Q: What does r2SCAN meta-GGA give for the neutral V_{Zn} defect in C15 HfZn2 (zinc-rich, 24 atoms/cell) (remark: doubtful: it includes the strain energy of another functional's geometry)?
A: The energy of formation is 2.01 eV.

Q: What does DFT (PBEsol) give for gold (111) (slab thickness = 14.1 Å)?
A: The mean nearest-neighbour distance is 2.893 angstrom, the slab thickness d between the centres of the outermost atoms is 11.84 angstrom and the smallest interatomic separation is 2.886 angstrom.

Q: What does revPBE give for a neutral Ag vacancy in chalcopyrite AgGaS2 in I-42d (32-atom cell, from the pure elements) (remark: doubtful: it includes the strain energy of another functional's geometry)?
A: The energy of formation is 0.61 eV.

Task: estimate the DFT (PBEsol) result for Sc2In (10-10) in #194 (slab thickness = 13.0 Å).
Answer: theoretical VBM–CBM gap 0.00 eV

Q: What does DFT (PBEsol) give for the (001) surface of MgSiO3 in C2/m (16.5 Å film)?
A: The mean nearest-neighbour distance is 1.699 angstrom, the slab thickness d between the centres of the outermost atoms is 15.45 angstrom and the smallest interatomic separation is 1.589 angstrom.

Task: estimate the DFT (PBEsol) result for TiWAl in #42.
Answer: electronic density of states near the Fermi level (within about 0.2 eV) 0.809 states/eV per atom

Q: What does PET-OMat-S (machine-learned potential) give for B4N3P in #8?
A: The lowest zone-center optical phonon frequency (negative if imaginary) is 289.7 cm⁻¹.

Task: estimate the DFT (PBE) result for CoPt2Si6 in #71.
Answer: electronic density of states near the Fermi level (within about 0.4 eV) 0.177 states/eV per atom

Q: What does DFT-LDA give for an isolated sheet of WMo3O12 in #8 (2-layer slab)?
A: The conduction-band effective mass is 0.44 m0.

Task: estimate the PBE0@PBE result for an isolated sheet of GeSiP2 in #8 (2-layer slab).
Answer: ionization energy 5.62 eV

Q: What does DFT (PBE) give for Si substituting for Ga (site 5 of 5) in Ga5Al3As8 in P3m1 (1 in 15)?
A: The a is 4.072 angstrom, the c-axis length is 26.60 angstrom, the mean dopant-site bond length (CN = 4) is 2.443 angstrom and the lattice volume change on a per-atom basis is 0.293 %.

Q: What does DFT (PBEsol) give for cubic perovskite potassium trifluoromanganate?
A: The largest atomic spin magnetic moment is 4.468 μB.
As measured, KMnF3 (Pm-3m) has an ordered moment of 5.1 μB (perovskite, for Mn, neutron diffraction).